Calculated properties

Q: What does r2SCAN+rVV10 give for intermetallic Ba$_2$CaRh (space group Immm)?
A: The C44 is 7.8 GPa, the C55 is 8.3 GPa and the C66 is 13.2 GPa.

Task: estimate the r2SCAN+rVV10 result for strontium tin antimonide (SrSn$_2$Sb) (space group P4/mmm).
Answer: L* value 91, CIE 1976 a* coordinate 0.00, CIELAB b* (+ yellow, − blue) 2 and chroma (C*$_{ab}$) 2